Computed values

Q: What does r2SCAN give for NbMnCoPt in Pmmm?
A: The number of 4d electrons per niobium atom in filled states is 4.3, the normalized first moment of the occupied Nb 4d projected density of states about EF is -3.14 eV, the number of 3d electrons per manganese atom in filled states is 5.7, the normalized first moment of the occupied Mn 3d projected density of states about EF is -2.61 eV, the number of 3d electrons per cobalt atom in filled states is 7.9 and the normalized first moment of the occupied Co 3d projected density of states about EF is -1.94 eV.

Task: estimate the r2SCAN+rVV10 result for Cl5 Er1 Li1 Rb1 in C2/c, no. 15.
Answer: energy separation between the two highest valence bands 0.00 eV